Computed values

* VTaGeC in P63mc: DFT-r2SCAN electronic density of states N(EF) with SO coupling 0.38 per eV per atom
* Sn4CuRu in I4/mcm: DFT-r2SCAN electronic density of states N(EF) with SO coupling 0.43 per eV per atom
* Pt2Rh3V4 in C2/m: DFT-r2SCAN electronic density of states N(EF) with SO coupling 0.78 per eV per atom, cohesive energy with SOC 5.44 eV/atom
* Zn2HfSc in P4/mmm: DFT-r2SCAN electronic density of states N(EF) with SO coupling 0.69 per eV per atom, cohesive energy with SOC 3.55 eV/atom
* Pt12Ni6Fe in R-3: DFT-r2SCAN electronic density of states N(EF) with SO coupling 1.02 per eV per atom, cohesive energy with SOC 5.05 eV/atom
* LiIrIn2 in Fm-3m: DFT-r2SCAN electronic density of states N(EF) with SO coupling 0.36 per eV per atom
* Sr2CrPt3As4 in P-4m2: DFT-r2SCAN electronic density of states N(EF) with SO coupling 0.31 per eV per atom
* PaMn2Na2Te6 in C2/m: r2SCAN+rVV10 electronic density of states N(EF) with SO coupling 0.18 per eV per atom
* In4AgPt3Sr2 in P-4m2: DFT-r2SCAN electronic density of states N(EF) with SO coupling 0.49 per eV per atom
* Al2Pd9Ta in P4/mmm: DFT-r2SCAN electronic density of states N(EF) with SO coupling 0.36 per eV per atom
* Au4CaBa in P6/mmm: DFT-r2SCAN electronic density of states N(EF) with SO coupling 0.29 per eV per atom
* Zr3IrPt2Zn3 in P-62m: DFT-r2SCAN electronic density of states N(EF) with SO coupling 0.61 per eV per atom, cohesive energy with SOC 5.02 eV/atom
* AlAu5Pd6 in Immm: DFT-r2SCAN electronic density of states N(EF) with SO coupling 0.28 per eV per atom
* AuCu in I41/amd: DFT-r2SCAN electronic density of states N(EF) with SO coupling 0.29 per eV per atom
* Pt3Ca2GeSi4 in P-4m2: DFT-r2SCAN electronic density of states N(EF) with SO coupling 0.36 per eV per atom
* La6RhIr2Pd in R3: DFT-r2SCAN electronic density of states N(EF) with SO coupling 0.67 per eV per atom
* La2SbP in P4/mmm: r2SCAN+rVV10 electronic density of states N(EF) with SO coupling 0.04 per eV per atom
* Tl2RbCs2Br7 in I4/mmm: r2SCAN+rVV10 electronic density of states N(EF) with SO coupling 0.19 per eV per atom
* Rb2Ta3MoO12 in R-3m: DFT-r2SCAN electronic density of states N(EF) with SO coupling 0.40 per eV per atom
* Y3Ir2Pd in Cmmm: DFT-r2SCAN electronic density of states N(EF) with SO coupling 0.39 per eV per atom
* Rh4Np3P4 in Immm: DFT-r2SCAN electronic density of states N(EF) with SO coupling 0.64 per eV per atom
* LaGaSnGe in Pmmm: DFT-r2SCAN electronic density of states N(EF) with SO coupling 0.41 per eV per atom
* Y3Ni3Sb4 in I-43d: DFT-r2SCAN electronic density of states N(EF) with SO coupling 0.48 per eV per atom
* ZrHf2Mg2 in I4/mmm: DFT-r2SCAN electronic density of states N(EF) with SO coupling 0.67 per eV per atom, cohesive energy with SOC 4.17 eV/atom
* ZnPtPd2 in P4/mmm: DFT-r2SCAN electronic density of states N(EF) with SO coupling 1.00 per eV per atom
* SnTi3N in Cmcm: DFT-r2SCAN electronic density of states N(EF) with SO coupling 0.62 per eV per atom
* W6TaTi2 in C2/m: DFT-r2SCAN electronic density of states N(EF) with SO coupling 0.86 per eV per atom, cohesive energy with SOC 6.98 eV/atom
* Zn15Pt2Sr2 in R-3m: DFT-r2SCAN electronic density of states N(EF) with SO coupling 0.26 per eV per atom
* Rh5Ti4Hf in P4/mmm: DFT-r2SCAN electronic density of states N(EF) with SO coupling 1.08 per eV per atom, cohesive energy with SOC 5.89 eV/atom
* La3SnSi in Cmmm: DFT-r2SCAN electronic density of states N(EF) with SO coupling 0.69 per eV per atom
* U2AgTl3Se6 in C2/m: r2SCAN+rVV10 electronic density of states N(EF) with SO coupling 0.32 per eV per atom
* Bi8Ag3Sr4 in P-4m2: r2SCAN+rVV10 electronic density of states N(EF) with SO coupling 0.57 per eV per atom